Computed values

1. Nd2Se3 (space group P-3m1): GGA-PBEsol ΔHf -1.72 eV per atom [experiment: Nd2Se3 (I-43d): formation enthalpy -941.4 kJ/mol, or -1.9514 eV/atom]
2. BaNiO3-type ZrBaSe3: GGA-PBE ΔHf -1.61 eV per atom